DFT results

gaseous InMe3(NH3)
functional: PBE0-D3(BJ)
dipole moment: 4.11 D
HOMO energy: -6.45 eV
calculated HOMO-LUMO gap: 5.65 eV
zero-point energy: 375.6 kJ/mol
standard entropy at 298 K: 443 J/(mol K)
harmonic wavenumber of the strongest infrared band: 1138 cm-1

an isolated pair of neutral Nb and Tc atoms, lowest electronic state found, positive if the Tc end is positive
functional: scalar-relativistic r2SCAN
dipole moment (0.7 Å apart): -2.04 D
dipole moment (0.8 Å apart): -0.55 D
dipole moment (0.9 Å apart): -1.10 D
dipole moment (1 Å apart): -1.25 D
dipole moment (1.1 Å apart): -1.04 D
dipole moment (1.2 Å apart): -0.81 D

gaseous TiCl4(PMe3), name: tetrachloro(trimethylphosphine)titanium
functional: ωB97M-V without VV10//ωB97X-D3(BJ)
dipole moment: 6.46 D

an isolated pair of neutral Cl and As atoms, lowest electronic state found, positive if the As end is positive
functional: scalar-relativistic r2SCAN
dipole moment (0.2 Å apart): -0.50 D
dipole moment (0.25 Å apart): -1.58 D
dipole moment (0.3 Å apart): -3.34 D
dipole moment (0.35 Å apart): -4.21 D
dipole moment (0.4 Å apart): -3.44 D
dipole moment (0.45 Å apart): -1.92 D

gaseous MgF2, name: magnesium difluoride
functional: ωB97M-V without VV10//ωB97X-D3(BJ)
dipole moment: 0.00 D

gaseous SF2Br, name: bromodifluorosulfur
functional: ωB97M-V without VV10//ωB97X-D3(BJ)
dipole moment: 0.82 D

gaseous Zr(NMe2)(OH)3
functional: PBE0-D3(BJ)
dipole moment: 0.51 D
HOMO energy: -6.15 eV
calculated HOMO-LUMO gap: 5.75 eV
zero-point energy: 310.1 kJ/mol
standard entropy at 298 K: 464 J/(mol K)
harmonic wavenumber of the strongest infrared band: 4010 cm-1

gaseous InBr3(OMe2), name: tribromo(dimethyl ether)indium
functional: ωB97M-V without VV10//ωB97X-D3(BJ)
dipole moment: 5.14 D

single gas-phase pair of neutral Si and Y atoms, lowest electronic state located, positive if the negative end points away from Y
functional: scalar-relativistic r2SCAN
dipole moment (1.1 Å apart): 3.48 D
dipole moment (1.2 Å apart): 3.74 D
dipole moment (1.3 Å apart): 1.82 D
dipole moment (1.4 Å apart): 2.04 D
dipole moment (1.5 Å apart): 2.03 D
dipole moment (1.6 Å apart): 1.60 D

gaseous RhCp(SMe2), name: (cyclopentadienyl)(dimethyl sulfide)rhodium
functional: ωB97M-V without VV10//ωB97X-D3(BJ)
remark: a ground state's spin is unsure
dipole moment: 3.57 D

gaseous Ni(CH2CHCH2)(CH3)
functional: ωB97X-D3(BJ)
dipole moment: 1.86 D

gaseous CH3C(CH2)CH3
functional: PBE0-D3(BJ)
dipole moment: 0.59 D
HOMO energy: -7.04 eV
calculated HOMO-LUMO gap: 6.89 eV
zero-point energy: 283.3 kJ/mol
standard entropy at 298 K: 290 J/(mol K)